Calculated properties

* otherwise H-covered Si(001)-2×1 with unrebonded SB steps, reaction SiH2Cl2(g) → SiH2Cl* + Cl* (dissociative adsorption) at two neighbouring atoms of a step's edge (bare Si and bare Si), 4.73 nm² cell: transition-state theory on r2SCAN+rVV10 (remark: this method missed its lab check on barriers; a spin crossing wasn't calculated) base-10 logarithm of the rate constant (s⁻¹) at 800 °C, with the adsorbed state as the initial state 10.5, base-10 logarithm of the rate constant (s⁻¹) at 1000 °C, with the adsorbed state as the initial state 10.7